r²SCAN gives an O atom (bonded to 4 In; 3.28 Å from the defect) at an O vacancy (charge 0; the missing O was bonded to 2 In and 2 Ga; nearest metals Ga at 1.5 Å, In at 1.8 Å, In at 2.2 Å, Ga at 2.5 Å and Ga at 3.7 Å) in amorphous In-Ga oxide (In:Ga = 1:2) (remark: not checked against measurements; a learned potential made the glass; with the core hole its sign may differ) a ΔE_B(O 1s, initial state) with respect to the pristine-film O average of 0.00 eV and a change in the atom's initial-state O 1s binding energy on introducing the defect of 0.07 eV.

HSE06 predicts that In incorporated on the Ga sublattice next to a missing O atom in monoclinic gallium(III) oxide (charge +1, spin 1/2, on the Ga site with 4 O at a mean 1.84 Å and the O site with 3 Ga at a mean 1.91 Å, about Cs symmetry, nucleus: Ga with 5 O at 1.90 to 2.03 Å, 3.31 Å from the atom with the most spin, mean of 2 alike) (remark: this charge is never the stable one) has a ⁶⁹Ga quadrupole coupling constant of 24.1 MHz, an EFG asymmetry parameter η of 0.55, a local spin population from Voronoi analysis of 0.068 electrons, a l = 0 projected spin population in the atom's PAW sphere of 0.003 electrons, a p-orbital spin population in the atom's PAW sphere of 0.007 electrons and an integrated d spin density inside the atomic PAW sphere of 0.006 electrons.

rev-vdW-DF2 gives the band of the twist of CH2 bonded to C and Mo (mixed with the rock of CH3 bonded to C; one mode per cell) at the reacting site after the step O-MoCl4* + AlEt3 → O-MoEtCl3* + AlEt2Cl (earlier: MoCl5 binds at O-H and loses Cl as HCl) on α-cristobalite SiO2(101) with a single-silanol density of 4.9 nm⁻² (slab model with a cell area of 1.6 nm²) (remark: not checked against measurements; the product may have lower forms) an infrared intensity per cell for polarization perpendicular to the surface of 0.0 km/mol.

r2SCAN on HSE06 geometries predicts that Sc incorporated on the Al sublattice in α-aluminum oxide [R-3c, no. 167] (charge +1, spin 1/2, about C1 symmetry, nucleus: Al with 6 O at 1.82 to 2.01 Å, 2.01 Å from the atom with the most spin) has a ²⁷Al C_Q of 3.57 MHz and a local spin population from Voronoi analysis of -0.005 electrons.

r2SCAN on HSE06 geometries predicts that Zn incorporated on the Mg sublattice in rock-salt magnesia (charge +1, spin 1/2, about D2h symmetry, nucleus: O with 1 Zn at 2.02 Å and 5 Mg at 2.13 to 2.23 Å, with the most spin, mean of 2 alike) (remark: in a test radical the isotropic part was over 25% off the all-electron value) has a ¹⁷O hyperfine coupling (A_xx + A_yy + A_zz)/3 of -34.6 MHz and a ¹⁷O anisotropic hfi parameter (A∥ − a)/2 of -32.4 MHz.

r²SCAN gives a near-interface V_Si at SiO2/4H-SiC(1-100) (site coordinated to 4 C in the 4H-SiC layer, at a distance of 2.8 Å from interface 1) (remark: one site in one model; shallow levels aren't counted; the defect moves or rebonds away from this site) an equilibrium defect charge at E_F − E_V = 0, referenced to the 4H-SiC valence band of 2 e and a stable charge q for a Fermi energy at the 4H-SiC conduction-band edge of -3 e.

RPBE//r2SCAN+rVV10 predicts that the removal of one surface atom as TiF4(g) on fluorinated anatase-phase TiO2(101) with 5.2 and 5.2 nm⁻² of terminal and bridging F respectively, after replacing 1.7 nm⁻² O by 2 F each (in-plane supercell area: 1.16 nm2) (remark: not checked against measurements; a rebuilt layer, which a real surface needn't reach; an upper bound) has an energy required for removal at the least strongly held site found, any ligands being taken from the surface of 0.03 eV.

PBE0-D3(BJ)/SMD//B3LYP-D4 with no outer waters gives the aqueous conversion of [Pb(C2H3N3)2(H2O)3]²⁺ (roughly square pyramidal, singlet, ligand bound by 2 ring N, protonated at ring N ×2) to [Pb(C2H3N3)2(H2O)]²⁺ (trigonal pyramidal, singlet, ligand bound by 2 ring N, protonated at ring N ×2) (balanced by liquid water; ligand, in any protonation state: 1,2,4-triazole) (remark: not checked against measurements) a standard ΔG at 25 °C of -5.8 kJ/mol.

transition-state theory on PBEsol with r2SCAN+rVV10's prefactor predicts that an adsorbed Cr monomer at a type-B step (triangular microfacet) on Au(111) (remark: the same calculation in r2SCAN+rVV10 missed its lab check on barriers; only a scale, as the barrier is under 3 kT) has a terrace hopping rate per path at 25 °C of 1.5e+11 s⁻¹, a terrace hopping rate per path at 100 °C of 2.6e+11 s⁻¹, a terrace hopping rate per path at 250 °C of 4.7e+11 s⁻¹ and a terrace hopping rate per path at 400 °C of 6.6e+11 s⁻¹.

ωB97X-D3(BJ) gives the reactant complex of the gas-phase protolysis MoCl5 + CH3CH2OH → Mo(CH3CH2O)Cl4 + HCl (doublet) a H–Cl distance (bond formed in the reaction) of 2.51 angstrom and a Mayer bond order of the H–Cl bond formed in the reaction of 0.02.

RPBE at r2SCAN's lattice predicts that P incorporated on the N sublattice next to a missing Ga atom in wurtzite gallium(III) nitride [P63mc, no. 186] (charge -3, Cs symmetry, local vibrational mode: the highest of 3, in a phonon gap) (remark: its lab check passed, but had no case like this) has a harmonic vibrational frequency of 415 cm-1.

PBEsol on HSE06 geometries gives Ag incorporated on the Si sublattice in 3C-silicon carbide (3C polytype, charge -2, spin 1/2, about C3v symmetry, nucleus: C with 3 Si at 1.83 to 1.84 Å and 1 Ag at 2.16 Å, with the most spin) (remark: a mean over unlike nuclei or directions) an A_iso(¹³C) of 27.6 MHz, a ¹³C anisotropic hyperfine parameter b (A∥ = a + 2b) of 30.0 MHz and a local spin population from Voronoi analysis of 0.318 electrons.

r²SCAN gives the C interstitial in pentatitanium trisilicide [P63/mcm, no. 193] (lowest-energy site, C coordinated by 6 Ti) a shortest C-Ti interatomic distance of 2.18 angstrom and a distance between the C atom and the closest Ti site of the perfect lattice of 2.26 angstrom.

HISS gives vanadium incorporated on the Al sublattice in rhombohedral perovskite LAO (spin magnetic moments of 2 and 3 μB in charge states 0 and -1, respectively) a configuration-coordinate difference ΔQ between the q = 0 and q = -1 equilibrium geometries of 1.76 amu^½ Å and a maximum ionic displacement between the 0 and -1 charge states of 0.07 angstrom.

HSE06 on r2SCAN+rVV10 geometries gives a freestanding (112)-oriented tetragonal HfO2 (P42/nmc) thin film with a thickness of 8 cation layers (indexed with a = 3.6 Å, b = 3.6 Å, c = 5.2 Å, clean slab biaxially strained by +3%) (remark: not checked against measurements; it may have no barrier to the lower form; only metastable) a surface energy γ (mean of both faces, relative to the equally strained crystal) of 1.58 J/m² and an excess energy over the strain-free bulk monoclinic polymorph (P21/c) of 670.4 meV per cation.

r²SCAN predicts that diffusion of the interstitial O along the coincidence interface of Al3Sc(111) with N-terminated WC-type TaN(0001) (matched at 1:4 surface cells, rotated by 0°, TaN strained by -1.6% and -1.6%) (remark: this method missed its lab check; an idealized interface) has a migration energy along [10-1] of 1.34 eV, a migration energy along [-12-1] of 1.34 eV, an excess migration barrier over bulk for the easiest direction of 0.75 eV and a migration barrier in the easiest direction minus the bulk's, plus the segregation energy of -0.44 eV.